{"formula": "gaseous HfCpCl3", "case": "p = 10 Pa, p(N2) = 100 Pa", "xc": "unimolecular rate theory on r2SCAN-D4//PBE0-D3(BJ)", "remark": "the same calculation in ωB97M-V missed its lab check on main-group rates", "log k upper limit (base 10, k in s⁻¹) for total one-step unimolecular decomposition at 100 °C": -38.1, "log k upper limit (base 10, k in s⁻¹) for total one-step unimolecular decomposition at 200 °C": -26.0, "log k upper limit (base 10, k in s⁻¹) for total one-step unimolecular decomposition at 300 °C": -18.2, "log k upper limit (base 10, k in s⁻¹) for total one-step unimolecular decomposition at 400 °C": -12.7, "lower-limit temperature for total one-step unimolecular decomposition at 0.01 s⁻¹ [°C]": 750}
{"formula": "gaseous CHCCHCCO", "case": "10 Pa in 100 Pa of N2", "xc": "unimolecular rate theory on r2SCAN-D4//PBE0-D3(BJ)", "remark": "the same calculation in ωB97M-V missed its lab check on main-group rates; faster routes may be missing", "log k upper limit (base 10, k in s⁻¹) for total one-step unimolecular decomposition at 100 °C": -26.8, "log k upper limit (base 10, k in s⁻¹) for total one-step unimolecular decomposition at 200 °C": -17.6, "log k upper limit (base 10, k in s⁻¹) for total one-step unimolecular decomposition at 300 °C": -11.6, "log k upper limit (base 10, k in s⁻¹) for total one-step unimolecular decomposition at 400 °C": -7.4, "lower-limit temperature for total one-step unimolecular decomposition at 0.01 s⁻¹ [°C]": 600}
{"formula": "gaseous Ru(PF3)5", "case": "10 Pa in 100 Pa of N2", "xc": "unimolecular rate theory on ωB97M(2)//PBE0-D3(BJ)", "remark": "the same calculation in ωB97M-V missed its lab check on main-group rates", "log k upper limit (base 10, k in s⁻¹) for total one-step unimolecular decomposition at 200 °C": -1.2, "log k upper limit (base 10, k in s⁻¹) for total one-step unimolecular decomposition at 300 °C": 2.5}